compound; space group; case; functional; remark; result
Hf4TiS2Se8; P3m1; V_Se⁰ (site 3 of 8), 45-atom cell, μi = μi(pure element); PBE+D3(BJ); -; formation energy E_f 3.6 eV
AlInGaAs3; P1; -; PBEsol+D3(BJ); doubtful: it includes the strain energy of another functional's geometry; mixing enthalpy with respect to Cc In2GaAs3 and Cc Al2GaAs3 0.545 meV/atom
Sn2SSe; Amm2; freestanding sheet, layer count 3; HSE06@PBE; doubtful; CBM depth below vacuum 3.5 eV
LiZnP; -; slab model of the (110) surface, ~14 Å thick; PBE; -; ionisation energy 4.1 eV
RuAl2N3; Pmmn; (010) surface, 8.3 Å slab; PET-OMAD-S (machine-learned potential); -; surface energy σ 1.2 J/m2
TaNbO5; Cm; (010) surface, 9.6 Å slab; PBE0@PBE; -; CBM depth below vacuum 3.0 eV
Ga2InN3; R3; P_N (site 1 of 4), substitution level 1/12; HSE06@PBE; -; "calculated largest eigenvalue gap in the neighborhood of the Fermi level 1.797 eV; calculated E_LUMO − E_HOMO 1.797 eV"
YAlN2; R-3m; (11-20) surface, 9.6 Å slab; LDA; -; CBM depth below vacuum 2.3 eV
In2Ga2AlPAs4; Cm; -; PBEsol; -; "hole effective mass (harmonic mean over directions) 0.302 m0; mixing enthalpy with respect to Imm2 Ga4AlPAs4 and Imm2 In4AlPAs4 8.258 meV/atom"
Ta2WNb2MoC3N3; Cm; -; r2SCAN+rVV10; -; near-Fermi-level density of states (DOS, window half-width ≈ 0.4 eV) 0.291 states/eV per atom
NaNCO; R3m; (11-20) surface, 3.5 Å slab; HSE06@PBE; -; CBM depth below vacuum 1.3 eV
Hf4N3; I4/mmm; (100) surface, 11.2 Å slab; r2SCAN; -; work function 2.8 eV